{"formula": "Ga2 In1 Se3", "sg": "C2/c", "xc": "r2SCAN+rVV10", "density [g/cm³]": 5.19, "energy above the lowest-energy combination of other phases [meV atom⁻¹]": 9, "cohesive energy of the solid [eV per atom]": 3.46}